Computed values

crystal  symmetry  functional  remark  formation energy referenced to the P2/m phases of Ba4AsSe2I and Sr4AsSe2I [meV per atom]
Sr3BaAsSe2I  #6  MS2  doubtful: it includes the strain energy of another functional's geometry  8.327